First-principles data

* Bi4Au7CoSb12(01-12) surface in R-3: the study of adsorption in HSE06 (starting from r2SCAN's structures) HSE06 adsorption energy of COOH -0.47 eV, HSE06 adsorption energy of HCOO -0.72 eV, adsorption energy of COOH relative to that of HCOO at the HSE06 level 0.25 eV
* CuGeAsTe(0001) surface in R3m: the study of adsorption in HSE06 (starting from r2SCAN+rVV10's structures) HSE06 adsorption energy of COOH -0.66 eV